| crystal | system | functional | remark | result |
|---|---|---|---|---|
| CuAu-ordered GaAlAs2 | Au-for-Al substitution, an ordered alloy | DFT-r2SCAN | the spin is unsure | unpaired electron number in the q = 0 state 2; unpaired electron number in the q = -1 state 1; unpaired electron number in the q = -2 state 0.0; μ_Au in the PAW sphere at defect charge state q = 0 0.28 μ_B; μ_Au in the PAW sphere at defect charge state q = -1 0.15 μ_B |
| amorphous InGaZnO4 of low density (4.75 g/cm³) | O atom (neighbours Ga at 1.87 Å (which has 4 O), Ga at 2.03 Å (4 O), In at 2.21 Å (5 O), In at 2.28 Å (5 O); 2.63 Å from the defect) at interstitial H (charge -1; as H on metal; nearest metals Ga at 1.6 Å, In at 2.6 Å, Zn at 2.7 Å, In at 3.4 Å and Ga at 3.6 Å) | DFT-r2SCAN | such values missed their lab check; a learned potential made the glass; usually not the lowest form at this charge | ¹⁷O NMR quadrupolar coupling parameter C_Q -2.70 MHz; ηQ 0.16 |
| monolayer SnTe (SnS type) | at +4% strain along the zigzag axis with the other axis held, relaxed from a polar start | DFT (LDA) | not checked against measurements; the polar form is unstable; another form is lower than the polar one | armchair lattice constant 4.436 Å; zigzag lattice parameter azz 4.613 Å; thickness between the outermost atomic planes 3.06 Å; cation off-centering along the armchair direction 0.066 Å; 2D in-plane polarisation 67 pC/m; effective charge per metal atom averaged over the polar displacement 6.5 e |
| 4H-SiC | Cu(i) diffusion, path: the lowest for long-range travel, charge +1 | DFT-PBEsol | a rival form or path lies close; not checked against measurements | pressure derivative of the migration barrier, dE_m/dP 1.8 Å^3; strain derivative of the migration barrier for biaxial strain in the (001) plane (tensile positive) -14 meV/%; lower limit over orientations of the slope of hopping barrier versus tensile strain, uniaxial loading along [100] -45 meV/%; max. dE_m/dε over orientations (uniaxial stress ∥ [100], tensile ε > 0) 14 meV/% |